Computed values

ordered In₀.₇₅Ga₀.₂₅Te (space group Pm)
functional: r2SCAN+D3(BJ)
hole mass (harmonic mean over directions): 0.184 m_e

fluorite-type PtAl2 (space group Fm-3m), (311) surface, 10.7 Å film
functional: PBEsol
work function: 4.43 eV